r2SCAN meta-GGA predicts that Mo2BaNa2O8 (C2/c) has a modulus of elasticity in shear of 17 GPa and an elastic modulus of 45 GPa.
strained cells' stresses (r2SCAN) predicts that RhInS3 (I4_1/amd) (temperature: 600, bands: hse06, carriers: electrons, doping: 19) has a longitudinal modulus C_L as entered in AMSET of 120 GPa.